DFT results

compound; system; functional; remark; result
clean GaN(0001)-2×2 with Ga adatoms; band of the O-H stretch of OH bonded to Ga (one mode per cell) at the reacting site after the step H2O(g) → OH* + H* (at an adatom and the nearest rest atom (bare Ga and bare Ga)), 1.0 nm² cell; r²SCAN+rVV10; the product may have lower forms; "⟨d⟩ of the stretching bonds 0.964 Å; bond-parallel Cartesian force constant k∥ between the two bonded atoms 48.6 eV/Å²"
Ga-doped polar orthorhombic Hf0.5Zr0.5O2 (Pca2₁) with Ga on 6.25% of cation sites and charge-compensating vacancies on 1.56% of O sites; clamped to the polar phase's (001) plane at +2% biaxial strain, in its own lowest orientation, one quasi-random Hf15Zr15Ga2O63 cell; r²SCAN+rVV10; not checked against measurements; "shortest lattice parameter of the pseudocubic cell 4.971 Å; intermediate pseudocubic lattice constant 5.127 Å; max(apc, bpc, cpc) 5.348 Å"